First-principles data

compound	space group	system	functional	result
Ca$_{2}$NiMnO$_{6}$ (calcium nickel manganese oxide)	R3	-	r2SCAN+U	computed least direct gap 1.87 eV
WO2Cl2	Pmc21	(100) surface	HSE06, with the vacuum from r2SCAN+rVV10	ionisation energy by HSE06 8.93 eV; electron affinity by HSE06 at the most stable face 5.66 eV